Computed values

Within PBE0@PBE, a (110) slab of HfSnO₄ (I4₁/amd, no. 141) (9.6 Å thick film) is found to have an ionization potential (IP) of 8.83 eV. Within DFT-LDA, a (112̄0) slab of GaAl₂As₂Sb (P3m1, no. 156) (8.3 Å thick film) is found to have an ionization potential (IP) of 5.21 eV.